## Mo2RhCoAl4 (R-3m, rhombohedral), at 12 gigapascals
LAK results
net magnetization: 0.60 μB per atom

## Fe2PtNi5 (Pmmm, orthorhombic), -3% (001) biaxial strain
GGA-PBEsol results
net magnetization: 1.17 μB per atom

## MnNi3 (Pm-3m), on the lattice of MnPt3
RPBE results
net magnetization: 1.40 μB per atom
experimental value: unstrained MnNi3 (Cu3Au type, Pm-3m): saturation moment per atom 1.1 μB (0 K, ordered)

## LaRu2FeO6 (R3, rhombohedral)
r²SCAN results
net magnetization: 0.49 μB per atom

## Ag2Co2Ge2O7 (Ama2, orthorhombic)
r²SCAN results
net magnetization: 0.00 μB per atom

## MnCoTi2O6 (R3, rhombohedral)
GGA-PBE results
net magnetization: 0.20 μB per atom

## L10 NiFe (P4/mmm, tetragonal)
GGA-PBE results
net magnetization: 1.58 μB per atom
experimental value: Fe0.5Ni0.5 (alloy, Fm-3m): saturation moment per atom 1.56 μB (single crystal, 300 K, disordered, volume magnetization)

## GeV2Te4 (I-4m2, tetragonal)
GGA-PBE results
net magnetization: 0.57 μB per atom

## SiTiN2F2 (Cmmm, orthorhombic), with the lattice vectors of SiGeN2F2
LDA results
net magnetization: 0.00 μB per atom

## NaCu3F7 (C2/c), -3% biaxial strain in the (010) plane
GGA-PBE results
remark: doubtful
net magnetization: 0.09 μB per atom

## CrBr2 (P-3m1, trigonal)
rev-vdW-DF2 results
net magnetization: 1.33 μB per atom

## VO2 (Pnma, orthorhombic)
LAK results
net magnetization: 0.33 μB per atom

## HfTiV2O8 (P2, monoclinic), +1.6% (001) biaxial strain
GGA-PBE results
net magnetization: 0.17 μB per atom

## MnFeNi6 (P4/mmm), +0.5% biaxial strain in the (100) plane
LDA results
net magnetization: 1.23 μB per atom

## CuFeP (P-62m, hexagonal), at 6 gigapascals
GGA-PBEsol results
net magnetization: 0.57 μB per atom

## NiAg (R-3m)
GGA-PBE results
net magnetization: 0.12 μB per atom

## MnPO4 (Cmcm), +2% biaxial strain in the (001) plane
r²SCAN results
net magnetization: 0.67 μB per atom

## CoNi3O4 (Cmmm, orthorhombic), uniaxial ε_[001] = +3%, ε_⊥ = 0
r2SCAN+rVV10 results
net magnetization: 1.12 μB per atom

## Fe7Co (Im-3m)
GGA-PBEsol results
net magnetization: 2.27 μB per atom

## Mn2P (P-62m), spins ferromagnetic
GGA-PBEsol results
net magnetization: 1.13 μB per atom

## Ca4Ni2O7 (Cmce, orthorhombic)
r²SCAN results
net magnetization: 0.15 μB per atom

## VSnS3Se (P21/m), +1.5% uniaxial strain along [001], other dimensions held
PBE+D3(BJ) results
net magnetization: 0.13 μB per atom

## CaCr2PAs (P3m1, trigonal), at 4 gigapascals
GGA-PBE results
net magnetization: 0.05 μB per atom

## LaCrTeO6 (P-31c), +2.25% uniaxial strain along [11-20], other dimensions held
r²SCAN results
net magnetization: 0.33 μB per atom

## CoAl3 (R-3m, rhombohedral)
AM05 results
net magnetization: 0.09 μB per atom

## L12 Pd3Mn
GGA-PBEsol results
net magnetization: 1.15 μB per atom

## CdCoF4 (Cmmm, orthorhombic), moments aligned ferromagnetically
GGA-PBEsol results
net magnetization: 0.50 μB per atom

## Co2TiAg (Pmm2, orthorhombic)
optB88-vdW results
net magnetization: 0.26 μB per atom

## TiNbO4 (I-4m2, tetragonal), +1.12% shear, axes [100] and [001]
SCAN results
net magnetization: 0.11 μB per atom

## SnGeRhVTe6, sheet, biaxially strained in plane by +2.4%
r²SCAN results
net magnetization: 0.20 μB per atom

## ThNi2 (Fd-3m), on the lattice of ThIr2
r²SCAN results
net magnetization: 0.00 μB per atom

## Li2NiAlO4 (C2/m, monoclinic)
optB88-vdW results
net magnetization: 0.12 μB per atom